Relaxed structures from a DFT study of the aqueous cleavage of the Si-Si bond of SiH(OSiH3)(SiH3)-SiH3 (a cluster model of silicon's native oxide) by water (helped by H3PO4); 3 further explicit waters

They can include metastable forms and fragments. Learned potentials proposed many of the starting structures.

The reactants' complex (21 H, 9 O, 1 P and 4 Si atoms, singlet), relaxed in B3LYP-D4 in a continuum of water:
35
pbc="F F F"
Si 0.872 -2.941 1.36
O 0.837 -1.272 1.296
Si 2.033 -0.085 1.363
Si 3.037 0.231 -0.739
Si 1.102 1.887 2.242
O 0.311 -1.89 -1.993
O -3.124 -0.988 -0.626
P -2.144 0.158 -0.218
O -1.599 -0.157 1.237
O -3.11 1.361 -0.033
O -1.016 0.368 -1.176
O -2.081 3.692 -0.04
O -2.037 -3.133 -1.507
O -0.133 2.891 -1.734
H 1.242 -3.358 2.732
H -0.487 -3.412 1.026
H 1.871 -3.456 0.397
H 3.078 -0.577 2.306
H 3.543 -1.054 -1.288
H 4.19 1.152 -0.545
H 2.1 0.845 -1.71
H 0.349 1.594 3.49
H 0.202 2.552 1.272
H 2.226 2.807 2.561
H -0.079 -1.018 -1.746
H 0.55 -1.806 -2.928
H -2.695 -1.866 -0.952
H -0.722 -0.627 1.253
H -2.689 2.305 0.01
H -1.296 3.535 -0.632
H -1.706 3.917 0.826
H -1.124 -2.804 -1.727
H -1.912 -3.785 -0.8
H -0.364 1.946 -1.561
H 0.778 2.988 -1.417

The products' complex (21 H, 9 O, 1 P and 4 Si atoms, singlet), relaxed in B3LYP-D4 in a continuum of water:
35
pbc="F F F"
Si 3.389 1.39 0.836
O 2.708 0.099 0.033
Si 2.179 -1.43 0.43
Si 2.215 -2.733 -1.522
Si -3.371 -1.188 1.824
O 0 0.709 2.798
O -0.32 2.051 0.612
P -1.101 1.344 -0.545
O -2.556 1.92 -0.464
O -0.52 1.953 -1.87
O -1.04 -0.147 -0.494
O -4.395 0.696 -1.833
O 0.667 -1.348 1.08
O 1.857 1.13 -2.489
H 2.929 1.398 2.244
H 2.964 2.622 0.139
H 4.864 1.262 0.793
H 3.047 -1.954 1.511
H 3.597 -2.827 -2.06
H 1.725 -4.103 -1.215
H 1.337 -2.129 -2.559
H -3.046 0.227 2.111
H -3.935 -1.314 0.458
H -4.384 -1.66 2.803
H 0.309 -0.13 2.383
H 0.769 1.05 3.282
H -2.157 -2.028 1.948
H -3.255 1.433 -1.016
H 0.407 1.621 -2.13
H -4.511 -0.202 -1.48
H -4.141 0.567 -2.761
H -0.223 1.542 1.492
H -0.039 -0.952 0.486
H 2.203 0.71 -1.674
H 1.83 0.421 -3.15

An intermediate (21 H, 9 O, 1 P and 4 Si atoms, singlet), relaxed in B3LYP-D4 in a continuum of water:
35
pbc="F F F"
Si 0.689 -2.149 -2.3
O -0.157 -1.126 -1.325
Si -0.673 0.601 -1.801
Si -2.957 0.032 -1.711
Si -1.221 2.937 -2.405
O 0.172 1.081 -0.35
O 2.393 -0.112 0.265
P 2.615 -0.767 1.667
O 2.574 0.351 2.753
O 4.11 -1.275 1.613
O 1.727 -1.929 1.961
O 0.408 0.719 4.02
O -1.299 0.433 1.919
O -0.639 -1.919 1.002
H 1.997 -1.573 -2.701
H -0.072 -2.473 -3.535
H 0.922 -3.4 -1.537
H 0.047 0.435 -3.106
H -3.528 0.534 -0.427
H -3.704 0.725 -2.8
H -3.289 -1.419 -1.796
H -0.088 3.924 -2.34
H -2.323 3.61 -1.639
H -1.678 2.985 -3.833
H -0.301 0.631 3.334
H 0.308 2.038 -0.265
H 1.498 0.332 0.069
H 1.69 0.476 3.281
H 4.786 -0.601 1.424
H 0.24 0.009 4.66
H -1.048 -1.109 1.442
H -2.205 0.778 1.887
H -0.825 0.825 1.148
H -0.463 -1.613 0.008
H 0.295 -1.989 1.416

An intermediate (21 H, 9 O, 1 P and 4 Si atoms, singlet), relaxed in B3LYP-D4 in a continuum of water:
35
pbc="F F F"
Si -0.777 -1.843 1.826
O -0.843 -0.182 1.752
Si -1.865 1.006 1.187
Si -3.747 0.05 0.146
Si -1.713 1.287 -2.881
O -1.044 1.985 0.136
O 2.089 -1.48 -3.026
P 1.816 -0.939 -1.564
O 2.52 -1.908 -0.587
O 0.28 -1.142 -1.263
O 2.264 0.48 -1.519
O 1.518 2.173 0.224
O 1.693 0.863 2.459
O 3.413 -1.09 1.612
H -1.236 -2.27 3.169
H 0.622 -2.265 1.624
H -1.669 -2.421 0.796
H -2.212 1.832 2.366
H -4.494 -0.755 1.153
H -3.379 -0.842 -0.981
H -4.641 1.128 -0.349
H -1.23 -0.142 -3.164
H -1.067 1.943 -4.088
H -3.119 1.111 -3.421
H 0.494 2.171 0.168
H -1.266 1.829 -0.887
H 1.808 -2.396 -3.201
H 2.831 -0.379 1.979
H -0.332 -0.657 -1.87
H 1.711 1.75 1.125
H 4.284 -0.679 1.494
H 0.775 0.513 2.433
H 1.796 1.307 3.316
H 2.883 -1.537 0.324
H 1.837 1.498 -0.486

An intermediate (21 H, 9 O, 1 P and 4 Si atoms, singlet), relaxed in B3LYP-D4 in a continuum of water:
35
pbc="F F F"
Si 0.534 1.596 2.615
O 1.324 0.411 1.746
Si 1.182 -1.231 1.52
Si 3.137 -2.065 0.534
Si -2.705 -1.283 2.286
O 3.102 1.427 -0.173
O -0.129 0.964 -3.704
P 0.368 0.672 -2.271
O 1.876 0.968 -2.318
O -0.267 1.571 -1.191
O 0.034 -0.816 -1.979
O -0.066 -1.532 0.465
O -2.553 0.377 -4.214
O -2.491 0.921 -0.265
H -0.763 1.911 1.98
H 1.415 2.784 2.603
H 0.319 1.118 4
H 0.844 -1.828 2.834
H 3.1 -3.549 0.593
H 4.334 -1.579 1.267
H 3.221 -1.638 -0.884
H -4.171 -0.886 2.252
H -2.862 -2.728 2.723
H -2.325 -0.67 3.622
H 2.511 1.171 0.57
H 3.282 2.373 -0.052
H -1.111 0.713 -3.909
H 2.378 1.169 -1.42
H -1.207 1.287 -0.8
H -1.006 -1.394 0.873
H -0.015 -1.113 -0.995
H -3.134 0.716 -3.512
H -2.692 -0.585 -4.21
H -2.406 0.171 0.387
H -3.058 0.577 -0.975
